Formula & Space group & Theory & Small-sphere absorption in water over the 400–700 nm range [μm²/μm³] & Small-sphere absorption in water over the 700–1350 nm range [μm²/μm³] \\
\hline
Cu3Ni4ZrO12 & Im-3 & r2SCAN+U & 18 & 17 \\
BaPt2SnSb & P2_1/m, #11 & r²SCAN & 26 & 6.5 \\
Sc2RuGa8 & P4/mmm, #123 & r²SCAN & 12 & 4.4 \\
SrPt12B6 & R-3m & r²SCAN & 17 & 5.8 \\
Fe2NiB2 & P4/mbm, #127 & r²SCAN & 14 & 5.3 \\
Sc2Mg2Zn15 & R-3m, #166 & r²SCAN & 9.1 & 4.4 \\
HfTaTe4 & P2/m, #10 & r2SCAN+rVV10 & 17 & 9.1 \\
Ca2Ag4Zn3Ga & P-4m2, #115 & r²SCAN & 25 & 2.3 \\